DFT results

Crystal	System	Functional	Remark	Result
amorphous SnO2	one Ne atom, at one cell's bottleneck, in a ring of 5 Sn and 5 O atoms, centred 1.67 Å from the nearest atom of the undisturbed glass, closest contact Ne to O 2.22 Å	transition-state theory on r²SCAN+rVV10	not checked against measurements; a learned potential made the glass; uncertain by an order of magnitude or more; a real film may be far more permeable	decimal logarithm of the permeability P (mol m⁻¹ s⁻¹ Pa⁻¹) of that simulation cell in the dilute-gas limit at 25 °C -44.5; decimal logarithm of the permeability P (mol m⁻¹ s⁻¹ Pa⁻¹) of that simulation cell in the dilute-gas limit at 200 °C -33.3; decimal logarithm of the permeability P (mol m⁻¹ s⁻¹ Pa⁻¹) of that simulation cell in the dilute-gas limit at 400 °C -27.6
amorphous As2Se3	one CO molecule, at one cell's bottleneck, centred 2.27 Å from the nearest atom of the undisturbed glass, closest contact C to As 2.84 Å	transition-state theory on r²SCAN+rVV10	not checked against measurements; a learned potential made the glass; one of the path's saddles is unconfirmed, so the barrier may be too low; a lower path may be missing; uncertain by an order of magnitude or more; a real film may be far more permeable	decimal logarithm of the permeability P (mol m⁻¹ s⁻¹ Pa⁻¹) of that simulation cell in the dilute-gas limit at 25 °C -27.3; decimal logarithm of the permeability P (mol m⁻¹ s⁻¹ Pa⁻¹) of that simulation cell in the dilute-gas limit at 200 °C -22.9; decimal logarithm of the permeability P (mol m⁻¹ s⁻¹ Pa⁻¹) of that simulation cell in the dilute-gas limit at 400 °C -20.6
amorphous phase of ZrSiO4	one N2 molecule, at one cell's bottleneck, in a ring of 3 Zr, 4 Si and 7 O atoms, centred 1.59 Å from the nearest atom of the undisturbed glass, closest contact N to O 2.41 Å	transition-state theory on r²SCAN+rVV10	not checked against measurements; a learned potential made the glass; uncertain by an order of magnitude or more; a real film may be far more permeable	decimal logarithm of the permeability P (mol m⁻¹ s⁻¹ Pa⁻¹) of that simulation cell in the dilute-gas limit at 25 °C -59.8; decimal logarithm of the permeability P (mol m⁻¹ s⁻¹ Pa⁻¹) of that simulation cell in the dilute-gas limit at 200 °C -43.4; decimal logarithm of the permeability P (mol m⁻¹ s⁻¹ Pa⁻¹) of that simulation cell in the dilute-gas limit at 400 °C -35.0; decimal logarithm of the permeability P (mol m⁻¹ s⁻¹ Pa⁻¹) of that simulation cell in the dilute-gas limit at 900 °C -26.5
amorphous phase of GeS2	one H2O molecule, at the bottleneck of one simulation cell, centered 1.6 Å from the nearest atom of the unperturbed glass, shortest guest–host contact H···S 2.27 Å	transition-state theory on r²SCAN+rVV10	not checked against measurements; a learned potential made the glass; may hold only below about 10^3 Pa; a lower path may be missing; uncertain by an order of magnitude or more; a real film may be far more permeable	decimal logarithm of the permeability P (mol m⁻¹ s⁻¹ Pa⁻¹) of that simulation cell in the dilute-gas limit at 25 °C -16.3